r²SCAN predicts that an extra S atom in amorphous Ti42Si8N50 (in one cell, at the most stable site, with nearby atoms Ti 2.37, Ti 2.48, Ti 2.53, Ti 2.57 Å away, without zero-point energy) (remark: not checked against measurements; a site's energy may be too low, if the glass itself settled; a most stable site has a host atom moved to another place, and a lower one may have been missed; a learned potential made the glass) has an incorporation energy per atom at the most stable site (triplet S2 gas reference) of -3.04 eV. ωB97M-V/C-PCM//B3LYP-D4 gives Si–Si bond scission in SiF3-SiH3 (Si cluster model) by aqueous F⁻ in the presence of NH4⁺ (3 further explicit waters, etchant at 1 mol/L, its parts already together, associative path) (remark: this method missed its lab check) a reactant-complex free energy at 25 °C, referenced to the free reactants of 27.7 kJ mol⁻¹, a Gibbs free energy of the first intermediate (adduct) relative to the separated reactants at 25 °C of -25.3 kJ mol⁻¹, a ΔG(separated reactants → transition state 2) for forming the Si–O bond at 25 °C of -1.7 kJ mol⁻¹, a Gibbs free energy of the second intermediate (adduct) relative to the separated reactants at 25 °C of -4.4 kJ mol⁻¹, a ΔG of the third saddle point relative to separated reactants, breaking of the Si-Si bond, 25 °C of 60.2 kJ mol⁻¹ and a relative Gibbs energy of IM3 at 25 °C (bond broken, new group bound to the center, separated reactants = 0) of 42.5 kJ mol⁻¹.